Compound; Symmetry; Case; Theory; Remark; Result
AlOs; Pm-3m; vacancy-mediated migration of In, substituting for Al, as a complex with a vacant Al site; optB86b-vdW on r2SCAN geometries; "the same calculation in r2SCAN missed its lab check; an upper bound"; activation energy for diffusion with a frozen-in vacancy concentration 3.33 eV
CoAl; Pm-3m; (211) surface, 16.1 Å slab, with a stepped cut in a cell of 4.88 × 7.98 Å, for the Al atom 1.03 Å below the outermost atom; r2SCAN; -; "Bader effective charge Q 1.60 e; shortest aluminum-cobalt distance 2.395 Å"
unsupported 6-cation-layer HfO2 (001) slab cleaved from the tetragonal P42/nmc phase; -; hkl for a 3.6 × 3.6 × 5.2 Å cell, ε_biax = +3%, bare; one-shot HSE06 on r2SCAN+rVV10 orbitals and geometries; "not checked against measurements; it may have no barrier to the lower form; only metastable; the k-mesh can miss a band edge"; electron affinity (EA) based on the bulk conduction band edge, averaged over the top and bottom surfaces 2.58 eV
gaseous Rh(NMe2); -; name: (dimethylamido)rhodium; G0W0@ωB97X-D3(BJ)//ωB97X-D3(BJ); not checked against measurements; "vertical ionization energy from occupied level 1 (counted from the HOMO, degenerate levels as one) 7.0 eV; vertical ionization energy from occupied level 2 (counted from the HOMO, degenerate levels as one) 7.0 eV; vertical ionization energy from occupied level 3 (counted from the HOMO, degenerate levels as one) 7.2 eV; vertical ionization energy from occupied level 4 (counted from the HOMO, degenerate levels as one) 7.7 eV; vertical ionization energy from occupied level 5 (counted from the HOMO, degenerate levels as one) 8.0 eV; vertical ionization energy from occupied level 6 (counted from the HOMO, degenerate levels as one) 8.1 eV"
decomposition of surface-bound CH3CH2OH to surface-bound CH3CH2O and H on Mo(110) with 10.7 coadsorbed CO per nm²; -; A = 1.12 nm²; harmonic transition-state theory on optB88-vdW//rev-vdW-DF2; the same calculation in rev-vdW-DF2 missed its lab check on clean surfaces' barriers; "log10 of the forward rate constant in s⁻¹ at 200 °C 9.6; log10 of the forward rate constant in s⁻¹ at 300 °C 10.2; log10 of the forward rate constant in s⁻¹ at 400 °C 10.6; log10 of the reverse reaction rate per site in s⁻¹ at unit coverages and 300 °C 1.0"
aqueous cleavage of the Si-N bond of Si(OSi(OH)3)(OH)2-NHSiH3 (a cluster model of nitride with silica on it) by HF2⁻ with NH4⁺; -; associative route in 1 M pre-associated etchant with 3 extra explicit solvent waters; ωB97M-V/SMD//B3LYP-D4; "this method missed its lab check; ωB97M-V's Si-N barriers are far below those from measured etch rates"; "overall free-energy barrier ΔG‡ (25 °C, largest climb from the reactants or any earlier minimum) 43.0 kJ/mol; log10 k (Eyring, per bond, k in s⁻¹, 25 °C, 1 M preassociated etchant) 5.3"
4H-CSi; -; C-site P adjacent to a Si vacancy defect, 4H polytype, charge state -3, Si site: 4 C neighbours at 1.88–1.89 Å, C site: 4 Si neighbours at 1.89 Å; r2SCAN; "such values missed their lab check; the frozen core may make Si's shifts 10 to 20% too large"; "initial-state contribution to the Si 2p XPS binding-energy shift from the pristine crystal, averaged over 3 atoms 2.6 Å from the defect centre -1.19 eV; initial-state contribution to the Si 2p XPS binding-energy shift from the pristine crystal, averaged over 6 atoms 3.1 Å from the defect centre -1.49 eV; initial-state contribution to the Si 2p XPS binding-energy shift from the pristine crystal, averaged over 3 atoms 3.6 Å from the defect centre -1.56 eV"
Pd2Si; P-62m; free-standing (10-10) slab, 1.68 nm thick,, 21 atomic planes, Pd termination top and bottom, bulk-truncated d_12(Pd–Si) = 0.34 Å, 300 K, I ∥ [1-210]; PBEsol on rescaled r2SCAN geometries; not checked against measurements; "ballistic conductance per unit width 5.77 G₀/nm; ballistic conductance per unit area 0.267 ×10¹⁵ S/m²; per-area ballistic conductance ratio (G/A)/(G/A)_bulk 0.758; σ/σ_bulk (same constant τ) 0.549"
NV2; P-31m; vacancy-mediated migration of Ga, substituting for V, as a complex with a vacant V site; RPBE on r2SCAN geometries; the same calculation in r2SCAN missed its lab check; activation energy for diffusion with a frozen-in vacancy concentration 2.29 eV
product complex (PC) for the ligand exchange InF3(g) + BCl3(g) → InClF2(g) + BCl2F(g); -; singlet state; r2SCAN-D4//ωB97X-D3(BJ); not checked against measurements; ΔH_298 with respect to the isolated reactants -194.1 kJ/mol
CH2CCHC(CH2)O* → CH2CCHCCH2* + O* step on the (001) face of Al/Cu-terminated η2-CuAl, indexed with b < c < a; -; -; harmonic transition-state theory on optB88-vdW//rev-vdW-DF2; "the same calculation in rev-vdW-DF2 missed its lab check on barriers; a much lower path may exist"; "log10 of the forward rate constant in s⁻¹ at 200 °C -1.2; log10 of the forward rate constant in s⁻¹ at 300 °C 1.4; log10 of the forward rate constant in s⁻¹ at 400 °C 3.1; log10 of the reverse reaction rate per site in s⁻¹ at unit coverages and 300 °C -3.5"
In–O bond cleavage in InCl2(H2O)-OIn(OH)2(H2O) (a cluster model of In2O3) by HF2⁻ in aqueous solution; -; +3 explicit H₂O, c(etchant) = 1 mol/L, metal first coordinates the entering group, alternative to the most favorable path found; r2SCAN-D4/SMD//B3LYP-D4; "this method missed its lab check; the metal has fewer neighbors than in many solids, so may react far more easily than its film; the metal may hold too few waters; ωB97M-V's barriers on metals are below measured ones; forms with a further bridge, which can be much lower, were left out"; overall free-energy barrier ΔG‡ (25 °C, largest climb from the reactants or any earlier minimum) 44.6 kJ/mol
α-Al2O3; R-3c; interstitial Mo, net spin 2 μB at charge +4 and 3 μB at charge +3; HISS; "the same atoms are lower as another defect; an unsure charge correction"; "ΔQ (+4/+3) 1.00 amu^½ Å; maximum atomic displacement between charge states +4 and +3 0.09 Å"
(10-14) MgCl2 surface; -; reaction Mg* + 2 Cl* + 2 SMe2(g) → Mg vacancy + MgCl2(SMe2)2(g) at a top Mg atom (originally bonded to 5 Cl), cell area 1.56 nm²; HSE06-D3(BJ)//r2SCAN+rVV10; not checked against measurements; energy change of the overall reaction per etched atom 1.50 eV
a shorted capacitor of polar (Pca21) Hf0.5Zr0.5O2 (001) between Mo(110) electrodes; -; 8 cation planes thick, ordered alloy, bcc Mo strained to fit the film, abrupt single-domain model, polarization counted from cubic fluorite, with 1/2 O added and 1/2 H added for each outermost cation at its top interface, polarized toward the top interface; LDA on r2SCAN+rVV10 geometries; not checked against measurements; n-type Schottky barrier shift at the top interface with respect to the stoichiometric case 0.05 eV
Ga2O3 in the amorphous phase; -; "Ga atom (bonded to 4 O; 3.06 Å from the defect) at an O vacancy holding two H (charge +2; as one H on metal and a hydroxyl; the missing O was bonded to 3 Ga; nearest metals Ga at 1.8 Å, Ga at 1.9 Å, Ga at 2.3 Å, Ga at 3.0 Å and Ga at 3.7 Å)"; LAK on r2SCAN geometries; "such values missed their lab check; a learned potential made the glass"; ⁷¹Ga quadrupole coupling constant (C_Q) -16.2 MHz
a-InGaZnO (In:Ga:Zn = 1:4:1); -; "O atom (bonded to 3 Ga; 3.13 Å from the defect) at an O vacancy holding one H (charge -1; as H on metal; the missing O was bonded to 2 Ga and 1 Zn; nearest metals Ga at 1.3 Å, Ga at 1.7 Å, Zn at 2.1 Å, Ga at 3.0 Å and Ga at 3.5 Å)"; r2SCAN; "such values missed their lab check; a learned potential made the glass; metals trap two of the electrons, and in HSE06 such forms are almost never as stable as charge +1"; "oxygen-17 quadrupolar coupling C_Q 5.45 MHz; quadrupolar asymmetry 0.15"
amorphous indium-gallium oxide (3:1 In:Ga); -; In atom (bonded to 5 O at 2.06 to 2.16 Å) (the higher in coupling of 2 such), undefected host, quenched structure no. 7; r2SCAN with semicore states; "such values missed their lab check, which had only other elements; a learned potential made the glass"; QCC C_Q for In-115 323 MHz
rutile TiO2 with 1 Gd for Ti and 1 interstitial H in 16 formula units; -; lowest arrangement found, stress-free, space group P1, the ideal rutile cell's axes a ≤ b; PBEsol; "the same calculation in PBEsol on the r2SCAN+rVV10 structure missed its lab check; the rutile cell can't hold a distortion that may lower it"; "high-frequency dielectric constant along a 6.79; ε_∞ (E ∥ b) 6.77; cc component of the high-frequency dielectric tensor ε_∞ 7.93"
amorphous Ga-Zn oxide (Ga:Zn = 2:1); -; "O atom (bonded to 2 Ga and 1 Zn; 3.63 Å from the defect) at interstitial H (charge -1; as H on metal; nearest metals Ga at 1.6 Å, Ga at 2.7 Å, Zn at 3.0 Å, Zn at 3.0 Å and Ga at 3.1 Å)"; LAK on r2SCAN geometries; "such values missed their lab check; a learned potential made the glass; usually not the lowest form at this charge"; oxygen-17 quadrupolar coupling C_Q 4.04 MHz
a shorted capacitor of polar (Pca21) Hf0.5Zr0.5O2 (001) between ZrN(110) electrodes; -; 8 cation planes thick, ordered alloy, rock-salt ZrN strained to fit the film, abrupt single-domain model, polarization counted from cubic fluorite; TASK on r2SCAN+rVV10 geometries; "the same calculation in HSE06 missed its lab check; the electrode is strained by up to 6.4%; an electrode reconstructed"; "n-type Schottky barrier with polarisation pointing away from the interface 1.21 eV; n-type Schottky barrier with polarisation pointing towards the interface 0.93 eV; hole injection barrier at the electrode from which the polarization points away 4.13 eV; hole Schottky barrier height with polarization pointing toward the interface 4.41 eV"
SnS-structured monolayer PbSnSeTe with Sn and Te uppermost and Pb and Se lowermost; -; nonpolar reference, fully relaxed; PBEsol; "not checked against measurements; it has no polar well"; E − E_polar 0.00 meV per 4-atom cell
an extra Sn atom in amorphous Cu50Zr50; -; relaxed from the largest voids, mean over sites; RPBE on r2SCAN geometries; "not checked against measurements; a learned potential made the glass"; dissolution energy relative to bulk Sn -0.39 eV
gas-phase dissociative electron attachment e⁻ + CrCp(NH2) → Cr(NH2)⁻ + Cp; -; -; CCSD(T)//ωB97X-D3(BJ); not checked against measurements; thermochemical threshold E_th(0 K) 3.13 eV
α-quartz SiO2(10-10) with 7.6 vicinal silanols per nm²; -; "C atom (in C2H8N, which has no bond to the surface; bonded to 3 H and N; one of 2 alike) of reacted HNMe2 (turned into C2H8N (with H from the slab, with no bond to the surface)), coverage 0.76 per nm²"; r2SCAN on r2SCAN+rVV10 geometries; other products may be lower; "ground-state Bader charge of C 0.30 e; Q_Bader of C (final state, incl. core-hole charge) -0.77 e; Bader electron gain ΔN of the adsorbate in response to core ionization (overestimates the transferred charge) 0.08; CLS_max − CLS_min for C 1s over like atoms (initial state) 0.05 eV"
activated complex in the gas-phase protolytic reaction between Ti(OH)3Br and H2O that yields Ti(OH)4 and HBr; -; singlet-state reaction; ωB97X-D3(BJ); -; "forming H–Br bond length 1.61 Å; BO_Mayer(H–Br) of the forming bond 0.66"
isolated Ru adatom at a close-packed step edge of Nb(110); -; -; transition-state theory on r2SCAN+rVV10 with PBEsol's prefactor; "this method missed its lab check on barriers; the adatom is metastable, as it's lower once it enters or rearranges the surface; the program warned about an electronic state; the slab's magnetism may be an artefact; the prefactor is assumed, and may be tenfold off"; "per-path rate constant for interlayer exchange down the step at 25 °C 320000 s⁻¹; per-path rate constant for interlayer exchange down the step at 100 °C 7.1e+06 s⁻¹; per-path rate constant for interlayer exchange down the step at 250 °C 2.4e+08 s⁻¹; per-path rate constant for interlayer exchange down the step at 400 °C 1.7e+09 s⁻¹"
antipolar orthorhombic (Pbca) ZrO2 with Be on 3.12% of the cation sites and compensating vacancies on 1.56% of the O sites; -; clamped to the polar phase's (001) plane at +2% biaxial strain, in its own lowest orientation, one quasi-random Zr31BeO63 cell; r2SCAN+rVV10; -; "crystal volume per cation-sublattice site 34.39 Å^3; mean in-plane stress (tensile positive) 6.7 GPa"
amorphous Ga-Zn oxide (Ga:Zn = 1:5); -; "H atom (neighbours Zn at 1.67 Å (which has 3 O), Zn at 1.76 Å (3 O); nearest O at 2.90 and 3.04 Å) at an O vacancy holding two H (charge +2; as one H on metal and a hydroxyl; the missing O was bonded to 4 Zn; nearest metals Zn at 1.9 Å, Zn at 1.9 Å, Zn at 2.3 Å, Zn at 2.9 Å and Zn at 3.1 Å)"; r2SCAN; "such values missed their lab check, which had only other elements; a learned potential made the glass"; "C_Q(²H) 0.046 MHz; quadrupolar asymmetry 0.68"
an As dangling bond (backed by two Ga and one In) with added OH near the interface of Al2O3 on In0.5Ga0.5As(110); -; 1.0 Å into the In0.5Ga0.5As from interface 2, the lower (110) face of In0.5Ga0.5As against Al2O3; HISS; "one site in one model; the site was built around H, so may be tight; a lower structure may be missing; the passivant also bonds to other atoms; not checked against measurements"; "binding energy (positive if bound) relative to a free OH radical, charge 0 before and after 2.57 eV; binding energy (positive if bound) relative to a free OH radical, charge -1 before and after 1.07 eV; OH removal energy to a free OH radical with E_F at the In0.5Ga0.5As valence-band maximum 2.57 eV; binding energy (positive if bound) relative to a free OH radical, Fermi level at mid-gap of In0.5Ga0.5As 2.16 eV; OH dissociation energy to the free OH radical, Fermi level at the conduction-band edge of In0.5Ga0.5As 1.74 eV"
step TiCl4* + SiCl3* → TiCl3* + SiCl4* on the Si/Ti-terminated (131) facet of C54-TiSi2 (axes a < b < c); -; -; rev-vdW-DF2; this method puts whole depositions too far uphill; reaction energy E_rxn, non-interacting separate adsorbates 1.53 eV
zincblende AsB; -; B-site Ni, charge state -1, 2 unpaired electrons; HSE06 (partly with r2SCAN force constants) + T-matrix; "not checked against measurements; leaves out scattering by the defect's spin or reorientation; from a small supercell, whose images affect the defect strongly; rough, as an atom is too loosely held to be harmonic"; lowest frequency of resonant phonon scattering, identified from phase shifts, sharp or broad 0.43 THz